DFT results

Within r²SCAN, scandium nitride (Sc₈N₅) (R-3m) is found to have a mean Sc Bader volume of 12.1 Å3 and a mean N Bader volume of 14.8 Å3.

Within r²SCAN, β-VAg₃O₄ is found to have a mean Ag Bader volume of 19.9 Å3, a mean V Bader volume of 7.5 Å3 and a mean O Bader volume of 13.5 Å3.

Within r²SCAN+rVV10, gold bismuth antimonide (Au₅Bi₂Sb₂) (C2/m) is found to have a mean Au Bader volume of 23.7 Å3, a mean Bi Bader volume of 26.2 Å3 and a mean Sb Bader volume of 23.9 Å3.

Within r²SCAN, AlCu₂GeS₄ (I-42m) is found to have a mean Cu Bader volume of 13.8 Å3, a mean Al Bader volume of 5.4 Å3, a mean Ge Bader volume of 17.4 Å3 and a mean S Bader volume of 26.0 Å3.

Within r²SCAN, Pd₃Pt₆Ag intermetallic (P-3m1) is found to have a mean Pd Bader volume of 14.2 Å3, a mean Pt Bader volume of 16.0 Å3 and a mean Ag Bader volume of 14.6 Å3.

ScCuIn intermetallic (Pmma) was studied in r²SCAN, where its mean Sc Bader volume equals 12.0 Å3, its mean Cu Bader volume equals 19.0 Å3 and its mean In Bader volume equals 24.6 Å3.

Within r²SCAN, Tb5Tl3 (I4/mcm) is found to have a mean Tb Bader volume of 22.6 Å3 and a mean Tl Bader volume of 39.5 Å3.

Within r²SCAN, La₂Au₅Zn₅ intermetallic (Pmmm) is found to have a mean La Bader volume of 22.4 Å3, a mean Au Bader volume of 22.2 Å3 and a mean Zn Bader volume of 15.6 Å3.